crystal	space group	system	functional	remark	result
AgCuIn2Bi2	F222	neutral Bi-on-Ag antisite, 36-atom cell, from the pure elements	GGA-PBEsol	-	defect formation energy 1.0 eV
Hf3Fe8Sn	Cm	-	GGA-PBEsol	-	density of states within about 0.4 eV of the Fermi level 0.819 states/eV per atom; spin polarisation near the Fermi level -4.25 %; largest spin moment on one atom 1.826 μB
UB2O6	C2/c	2D form, 1 monolayer	r²SCAN+D4	-	calculated band gap 2.9 eV
InAu6	P4/mmm	Mg_In, on 1 of 4 sublattice sites	DFT-LDA	doubtful: the k-mesh, or the interpolation on it, may be too coarse	density of states within about 0.4 eV of the Fermi level 0.299 states/eV per atom
AlTaB(001) surface	Cmcm	7.7 Å slab	DFT-LDA	-	work function 4.4 eV
GaPdSc(11-20) surface	P-6m2	8.7 Å slab	HSEsol	doubtful: it includes the strain energy of another functional's geometry	surface energy 1.8 J/m²
Nb5Ru3	P4/mmm	-	PET-OMAD-S (machine-learned potential)	-	lowest optical phonon at the zone centre (negative if imaginary) 66.05 cm⁻¹
TcCaF6	Fm-3m	-	GGA-PBEsol	-	energy of formation -2.7 eV per atom
GaCu2Y3Mg3(10-10) surface	P-62m	12.9 Å slab	HSE	-	work function 3.1 eV
Al2CoY	Cmcm	-	r²SCAN	-	lattice constant a 4.006 Å; lattice constant b 10.12 Å; lattice constant c 6.963 Å; density 4.748 g/cm³; mean distance to the nearest neighbour 2.535 Å; shortest distance between two atoms 2.455 Å
ordered Na0.5Li0.5BeAs	P-3m1	-	GGA-PBEsol	-	elastic Debye temperature 429.6 K
ZnIr3V2	P4/mmm	Cu_Zn, on 1 of 4 sublattice sites	r²SCAN	-	density of states within about 0.4 eV of the Fermi level 0.832 states/eV per atom
ScMnGe	P-62m	(10-10) surface, 16.9 Å film	GGA-PBEsol	-	net moment 0.8 μB per atom
L12 Fe3Ga	Pm-3m	Hg substituting for Ga, 12.5% Hg	HSE12	doubtful: the cells may be in different spin or electronic states, so their differences needn't come from the stated change	density of states within about 0.4 eV of the Fermi level 0.356 states/eV per atom; spin polarisation near the Fermi level -33.38 %; net spin moment of the cell 70.81 μB; largest spin moment on one atom 3.187 μB
La4N2O3	C2/m	-	r²SCAN+rVV10	-	calculated band gap 1.8 eV
FePSe	P21/c	(001) surface, 5.3 Å film	r²SCAN	-	work function 5.0 eV
AlSr2O3H	I4mm	Cd_Al, on 1 of 9 sublattice sites	HSE	doubtful: it includes the strain energy of another functional's geometry	substitution energy 8.0 eV
Pd2ZrSb	P6_3/mmc	Si_Sb, on 1 of 8 sublattice sites	GGA-PBEsol	-	density of states within about 0.4 eV of the Fermi level 0.534 states/eV per atom
AlNi2Ti2	P4/mbm	Ag_Ni, on 1 of 12 sublattice sites	BEEF-vdW	doubtful: it includes the strain energy of another functional's geometry	substitution energy 1.6 eV
Mg3Y3IrAgCu	P3	neutral Cu-on-Mg antisite, 27-atom cell, from the pure elements	GGA-PBEsol	-	defect formation energy 0.4 eV
Sr2BaO3(100) surface	Immm	7.4 Å slab	HSE	-	ionization potential 3.7 eV
Cd3S2Te	P3m1	Cd_Te^{×}, 24 atoms per supercell	HSE	-	calculated gap between filled and empty levels 0.000 eV; largest spin moment on one atom 0.080 μB
TaHf2Si2(100) surface	P4/mbm	10.2 Å slab	HSE	-	density of states within about 0.2 eV of the Fermi level 0.500 states/eV per atom
2H-AlCuO2(10-10) surface	-	9.9 Å slab	r²SCAN	-	ionization potential 4.8 eV